Y2IrSi (space group Amm2), (010) surface, 6.2 Å film by HSE12 → computed E_g 0.00 eV
FeSc3C4(100) slab (space group Immm, #71), film thickness 5.0 Å by HISS → electronic DOS in a window of about ±0.2 eV centered on the Fermi energy 0.182 states/eV per atom, spin polarisation in the vicinity of the Fermi level 68.55 %, highest spin magnetic moment among all atomic sites 3.163 Bohr magnetons
CrCo2S4 (space group P-42m, #111) by vdW-DF-C09 → magnetization M 0.00 μB per atom
iron antimonate (space group Cmmm, #65) by r2SCAN meta-GGA → length of lattice vector a 6.472 angstrom, b lattice parameter 6.706 angstrom, unit-cell parameter c 3.077 angstrom, mass density 6.009 g/cc, mean nearest-neighbour (NN) spacing 1.982 angstrom, mean interatomic distance between antimony and its 6 nearest neighbouring atoms 1.992 angstrom [lab value: FeSbO4 (rutile, P42/mnm): density = 6 g/cm³ (powder)]
FeCo2Pt, (100) film, about 7 Å thick, with Mn for the outermost Fe by HSE06 hybrid DFT → magnetization M 2.05 μB per atom
Ba2LaRuO6 (space group R-3), neutral Co interstitial, 30-atom cell by r2SCAN meta-GGA (remark: not the ground state) → maximum host-atom displacement Δr_max 0.581 angstrom
Hf2TiTe6 (space group R-3), neutral Cu interstitial, 36-atom cell by BEEF-vdW → electronic DOS in a window of about ±0.4 eV centered on the Fermi energy 0.457 states/eV per atom
Pd3Zr2Te10 (space group P-1, #2), neutral missing palladium atom (v_{Pd}) (site 1 of 2), 30 atoms per supercell, pure elements as reference by PET-OMAD-S (machine-learned potential) (remark: doubtful: it includes the strain energy of another functional's geometry) → energy of formation 1.61 eV
Al2IrO6 (space group P4_2/mnm, #136), neutral missing oxygen atom (v_{O}) (site 2 of 2), 36 atoms per supercell, pure elements as reference by MACE-MPA-0 (machine-learned potential) → energy of formation 2.16 eV
Ga5InSb6 (space group R3, #146), selenium-on-antimony substitution (Se_{Sb}) (site 4 of 4), 1/24 substitution by PET-MAD-S 1.6 (machine-learned potential) → energy of substitution -0.11 eV
inverse Heusler CoFe2Ge, rhodium-on-cobalt substitution (Rh_{Co}), 1/8 substitution by r2SCAN meta-GGA → electronic DOS in a window of about ±0.4 eV centered on the Fermi energy 0.569 states/eV per atom, spin polarisation in the vicinity of the Fermi level -24.42 %, total spin moment per cell 45.04 Bohr magnetons, highest spin magnetic moment among all atomic sites 2.824 Bohr magnetons
In3Ga5C6 (space group Pm) by r2SCAN meta-GGA → ΔE_f 0.67 eV/atom
Ni2Pt3Co3 (space group Immm, #71) by DFT (PBEsol) → lowest optical-branch frequency at the BZ center (negative for an imaginary mode) 99.12 1/cm
CdSr2O3 (space group Imm2, #44), neutral missing cadmium atom (v_{Cd}), 30 atoms per supercell, pure elements as reference by r2SCAN meta-GGA → energy of formation 3.91 eV
V2CGe (space group R3m, #160) by SevenNet-l3i5 (machine-learned potential) → Voigt–Reuss–Hill shear modulus 47.67 GPa, modulus of elasticity (Hill average) 129.8 GPa, elastic constant C11 228.7 GPa, elastic constant C12 118.4 GPa, elastic constant C13 118.8 GPa, elastic constant C33 232.8 GPa
AuInSb (space group P3m1), (11-20) surface, 6.1 Å film by SOGGA → electron work function 4.40 eV
boron disulfide (space group P2_1/c, #14), germanium-on-boron substitution (Ge_{B}) (site 2 of 2), 1/8 substitution by PBEsol+D3 (remark: doubtful: it includes the strain energy of another functional's geometry) → energy of substitution 1.28 eV
Fe5Pt5Pd2, (100) film, about 12 Å thick (on the ordered crystal's own axes), with Ni for the outermost Fe by DFT (PBEsol) → magnetization M 1.25 μB per atom
Ca2Rh4Sn3Sb (space group C222), Ga substituting for Sn (4-fold site), 1 in 9 by DFT (PBEsol) → electronic DOS in a window of about ±0.4 eV centered on the Fermi energy 0.503 states/eV per atom
Fe2Pd8Ag (space group C2/m), (100) surface, 19.8 Å film by HSE06 hybrid DFT → electronic DOS in a window of about ±0.2 eV centered on the Fermi energy 0.340 states/eV per atom, spin polarisation in the vicinity of the Fermi level -42.80 %
Sn2Ti2ZrS10 (space group P3m1, #156), phosphorus-on-sulfur substitution (P_{S}) (site 6 of 10), 1/30 substitution by HSE06+D3(BJ) (remark: doubtful: a hybrid seldom loses a moment, so this one has probably kept a false state from its start) → computed widest DOS gap near the Fermi level E_F 0.910 eV, computed E_LUMO − E_HOMO 0.000 eV, total spin moment per cell 0.000 Bohr magnetons, highest spin magnetic moment among all atomic sites 0.000 Bohr magnetons
ZnInYS3 (space group Cmcm, #63), neutral zinc-on-indium antisite defect (Zn_{In}), simulation box of 36 atoms by HSE06 hybrid DFT (remark: doubtful: the cell's symmetry or starting geometry may have kept it from a lower structure) → mean outward displacement of first-shell atoms from the defect site -0.053 angstrom, maximum host-atom displacement Δr_max 0.163 angstrom
W3NbS6Se2 (space group P-6m2, #187), neutral missing selenium atom (v_{Se}), simulation box of 36 atoms by r2SCAN+rVV10 → mean outward displacement of first-shell atoms from the defect site 0.015 angstrom, maximum host-atom displacement Δr_max 0.033 angstrom
Y4NbN5 (space group I4), (110) surface, 10.6 Å film by r2SCAN meta-GGA → electron work function 2.22 eV